First-principles data

PtCo5Mg2B2 (No. 127)
functional: r2SCAN with spin–orbit coupling
Pt orbital magnetic moment (spin quantization axis along a): 0.113 μB

Ni4Co3Hf2 (No. 69)
functional: r2SCAN with spin–orbit coupling
Hf orbital magnetic moment (spin quantization axis along a): -0.018 μB

Ni3CoTi8 (No. 123)
functional: r2SCAN with spin–orbit coupling
orbital moment of Co for c-axis magnetisation: 0.040 μB

ZrCrCuSe4 (No. 74)
functional: r2SCAN with spin–orbit coupling
orbital moment μL of Cr for b-axis magnetisation: 0.004 μB
Cr orbital magnetic moment (spin quantization axis along a): 0.004 μB

Ni9CrTi2 (No. 123)
functional: r2SCAN with spin–orbit coupling
orbital moment of Cr for c-axis magnetisation: 0.002 μB
Cr orbital magnetic moment (spin quantization axis along a): 0.003 μB

Al3FeTi3Si2 (No. 189)
functional: r2SCAN with spin–orbit coupling
orbital moment of Fe for c-axis magnetisation: 0.029 μB
Fe orbital magnetic moment (spin quantization axis along a): 0.038 μB

MnWP (No. 62)
functional: r2SCAN with spin–orbit coupling
orbital moment of W for c-axis magnetisation: -0.031 μB
orbital moment of Mn for c-axis magnetisation: 0.059 μB
orbital moment μL of W for b-axis magnetisation: -0.009 μB

Fe4NbTi3 (No. 123)
functional: r2SCAN with spin–orbit coupling
orbital moment of Nb for c-axis magnetisation: -0.019 μB